Calculated properties

We ran r2SCAN on LiThCu2P2 in P-3m1 and found that its volume is 16.1 Å³/atom.

We ran HSE06 on CsLa4Sb3SeS in R3m and found that its calculated least direct gap is 0.96 eV, its density is 5.52 g/cm³ and its energy above competing phases is 16 meV/atom.

We ran r2SCAN+U on Mn11SiO24 in P2 and found that its largest atomic moment is 2.56 μB, its magnetisation is 0.00 T and its lead of parallel spins over the best other order is -13 meV per magnetic atom.

We ran r2SCAN on RbZnP3O9 in R3 and found that its formation energy is -2.23 eV/atom.

When CoCrO4 in I41md is calculated with r2SCAN, the calculated band gap is 0.00 eV.

We ran r2SCAN+U on FrFeMo2O8 in P-3 and found that its largest atomic moment is 4.05 μB, its magnetisation is 0.00 T and its lead of parallel spins over the best other order is -2 meV per magnetic atom.

When Co4Be3P in P4/mmm is calculated with r2SCAN, the magnetic moment is 0.00 μB/atom.

When NaBa in Cmcm is calculated with PBE, the magnetic moment is 0.00 μB/atom.

When CsLiHfSe2S in Cmcm is calculated with r2SCAN, the volume is 26.2 Å³/atom.

We ran r2SCAN+rVV10 on Li2Sr4Mg6N7 in P3m1 and found that its volume is 15.1 Å³/atom.

When Sm4Bi3 in I-43d is calculated with PBEsol with Hubbard-I f levels, the calculated gap in the Hubbard-I limit, where it is zero or a 4f level sets it is 0.0 eV.

We ran spin-polarised G₀W₀@HSE06 (with PBE+U's spin-orbit coupling added) on CdFeF4 in C2/c (start: HSE06) and found that its band gap by G0W0 from HSE06 with spin-orbit coupling is 3.83 eV, its splitting of the conduction edge between the spins by G0W0 from HSE06 with spin-orbit coupling is 0.21 eV and its margin from the conduction edge up to the lowest empty d level by G0W0 from HSE06 with spin-orbit coupling is 2.61 eV.